First-principles data

- hexagonal zirconium(III) iodide (#193): rev-vdW-DF2 (remark: has imaginary modes) energy above this structure for a polymorph in space group Pmmn 0.003 eV per atom